When Cl substituting for Ti at the coincidence interface of C54 TiSi2(001) with N-terminated TiN(111) (one solute atom per 1.38 nm², matched at 7:19 surface cells, rotated by 4.2°, TiN strained by -3.1% and -3.6%, with a the shortest axis and c the longest) is calculated with r2SCAN (remark: this method missed its lab check; an idealized interface, with no sites tried inside the TiN; the fracture surfaces are metastable; a lower, rearranged form isn't counted; may depend strongly on the coverage; the host has moments that may be an artifact; the conductor would break within itself first), the Rice-Wang change in the work of separation per solute atom (negative if embrittling) (solute on the TiSi2 fracture surface) is -4.62 eV and the change in the work of separation per area (solute on the TiSi2 fracture surface) is -0.54 J/m². When F interstitial at the B20-CoSi(001)/Ti(0001) CSL interface (one impurity atom per 1.15 nm², near-coincidence match of 6:15 surface cells, in-plane rotation 0°, misfit accommodated by straining the titanium 3.4% and -0.5%) is calculated with PBEsol (remark: the same calculation in r2SCAN missed its lab check; an idealized interface, with no sites tried inside the Ti; the partner has distorted; a lower, rearranged form isn't counted; the interface was relaxed in a higher electronic state; the conductor would break within itself first), the Rice-Wang change in the work of separation per solute atom (negative if embrittling) (solute on the CoSi fracture surface) is -0.31 eV. We ran PBEsol on Si at the coincidence-site interface joining Ir(111) to TiN(001) (Γ = 1/1.02 atoms/nm², 16:11 interface supercell, twisted by 4.3°, TiN lattice strained 3.6% and 0.3%) (remark: the same calculation in r2SCAN missed its lab check; an idealized interface, with no sites tried inside the TiN) and found that its Rice-Wang change in the work of separation per solute atom (negative if embrittling) (solute on the TiN fracture surface) is 1.86 eV. We ran PBEsol on S_Al at the coincidence-site-lattice interface between Al-terminated θ-CuAl2(001) and Ta-terminated WC-type TaN(0001) (Γ = 1/1.08 atoms/nm², 3:15 interface supercell, twisted by 15°, TaN lattice strained 0.1% and -3.7%) (remark: the same calculation in r2SCAN missed its lab check; an idealized interface, with no sites tried inside the TaN; the conductor would break within itself first; the fracture surfaces are metastable) and found that its Rice-Wang change in the work of separation per solute atom (negative if embrittling) (solute on the CuAl2 fracture surface) is -1.71 eV. When Ni substituting for Al at the (211) twin boundary in θ-CuAl2 (one solute atom per 0.74 nm²) is calculated with RPBE (remark: not checked against measurements), the Rice-Wang change in the work of separation per solute atom (negative if embrittling) (solute at its most stable site on either fracture surface) is -0.06 eV. When S at the Σ7 (0001) twist boundary in hexagonal close-packed Ru (one solute per 1.33 nm² of boundary area) is calculated with PBEsol (remark: only its sign in r2SCAN was checked against measurements), the Rice-Wang change in the work of separation per solute atom (negative if embrittling) (solute left where the cleavage finds it) is -1.30 eV. When P at the coincidence-site interface formed by Ru(0001) and wurtzite-type AlN(000-1) with N termination (Γ = 1/0.76 atoms/nm², 4:3 interface supercell, twisted by 30°, AlN lattice strained 0.5% and 0.5%) is calculated with r2SCAN (remark: this method missed its lab check; an idealized interface, with no sites tried inside the AlN; includes a transfer of charge that parted faces wouldn't have), the Rice-Wang change in the work of separation per solute atom (negative if embrittling) (solute on the AlN fracture surface) is -1.39 eV and the change in the work of separation per area (solute on the AlN fracture surface) is -0.29 J/m². When the W-decorated coherent Rh(111)/Ru(0001) interface (one impurity atom per 0.75 nm², near-coincidence match of 1:1 surface cells, in-plane rotation 0°, misfit accommodated by straining the ruthenium -0.6% and -0.6%) is calculated with PBEsol (remark: the same calculation in r2SCAN missed its lab check; an idealized interface, with no sites tried inside the Ru; the conductor would break within itself first), the Rice-Wang change in the work of separation per solute atom (negative if embrittling) (solute on the Rh fracture surface) is -0.50 eV.